An O atom (neighbours In at 2.12 Å (which has 5 O), In at 2.13 Å (5 O), In at 2.21 Å (5 O), In at 2.44 Å (6 O); 1.59 Å from the defect) at an O vacancy (charge +2; the missing O was bonded to 3 In; nearest metals In at 2.3 Å, In at 2.4 Å, In at 2.5 Å, In at 2.8 Å and Ga at 3.7 Å) in amorphous In-Ga oxide (In:Ga = 3:1) was studied in LAK with a full core hole on r2SCAN geometries (remark: such values missed their lab check; a learned potential made the glass), where its shift of the onset of the O K-edge absorption (relative to the same atom without the defect) equals 0.08 eV and its shift of the centroid of the O K-edge absorption (relative to the same atom without the defect) equals -0.07 eV. One impact of a neutral 15 eV He atom on bare W(100) (incident along the normal, on a line that passes 0.93 Å from W at the top and 1.44 Å from W 1.5 Å below the top, slab at 0 K) was studied in r2SCAN molecular dynamics (remark: not checked against measurements; one trajectory, not a mean), where its kinetic energy of the reflected He equals 13.00 eV, its share of its energy that the reflected He keeps equals 86.7 %, its exit angle of the reflected He (from the normal) equals 40 degrees and its scattering angle of the reflected He (from its incident direction) equals 140 degrees.